Calculated properties

clean TiN(100) surface, surface Ti atom (bonded to 5 N, and to N of the adsorbate; 0.1 Å below the adsorbate-free surface's top heavy atom) beside reacted N2O (split into N2 (on Ti) and O (on Ti)), adsorbate coverage of 0.86 per nm²
functional: r²SCAN ΔSCF on r²SCAN+rVV10 geometries
remark: its lab check passed, but had no case like this; its calibration, in a metal, may not carry over; other products may be lower
BE(Ti 2p3/2) relative to the Fermi edge with single-line experimental calibration: 454.73 eV

bare C54-phase TiSi2(001), surface Ti atom (bonded to 7 Si, and to F of the adsorbate; 0.2 Å above the adsorbate-free surface's top heavy atom; one of 2 alike) beside reacted XeF2 (split into Xe (on Ti) and 2 × F (on Ti)), adsorbate coverage of 0.64 per nm²
functional: PBEsol ΔSCF on r²SCAN+rVV10 geometries
remark: its lab check passed, but had no case like this; the thin slab distorts; the surface is metastable, as it has a lower form; its calibration, in a metal, may not carry over; other products may be lower
BE(Ti 2p3/2) relative to the Fermi edge with single-line experimental calibration: 454.42 eV

fluorinated anatase TiO2(101), with 5.2 terminal F and 5.2 bridging F per nm², surface Ti atom (bonded to 5 O and F; 2.8 Å below the surface's top heavy atom; one of 6 alike)
functional: HSE06 ΔSCF on r²SCAN+rVV10 geometries
remark: its lab check passed, but had no case like this; its calibration, in a metal, may not carry over; functionals disagree widely; less sure for a transition metal in a compound
Ti 2p3/2 CEBE (vs. vacuum, calibrated to one measured line): 465.80 eV

TiN(001)/m-ZrO2(010)/TiN(001) (+5.5 O/nm²), Ti atom (bonded to 3 O at 1.88 to 2.54 Å and 4 N at 1.97 to 2.38 Å; 2.4 Å from the defect's centre; in the electrode's outer plane) at an N vacancy (in the electrode's outer plane) in a stack
functional: r²SCAN ΔSCF
remark: atoms' shifts narrowly missed their lab check; one small model of the interface; includes a wider rearrangement of the stack; atoms move off their sites
Ti 2p3/2 XPS peak position in binding energy (EF = 0, calibrated to one measured peak): 456.13 eV
Ti 2p binding energy shift with respect to the average peak position within the electrode without the defect: 1.09 eV

monoclinic HfO2(010) slab contacted on both sides by TiN(001), mean line of the regular Ti atoms inside the electrode in a stack
functional: PBEsol ΔSCF on r²SCAN geometries
remark: one small model of the interface; the stack has a lower, rebuilt form
Ti 2p3/2 XPS peak position in binding energy (EF = 0, calibrated to one measured peak): 455.52 eV